Computed values

Calculations on a neutral Si vacancy in RhSi [Pnma] (removed Si referred to the pure element) with r²SCAN (remark: not checked against measurements) yield a defect formation enthalpy ΔH_f of 3.0 eV. With rev-vdW-DF2, we obtain for CH3C(C)CH3 adsorbed on Ir(111) a d_min(C–Ir), adsorbate C to surface Ir of 2.00 angstrom and a length of the longest C-C bond within the adsorbed species of 1.51 angstrom.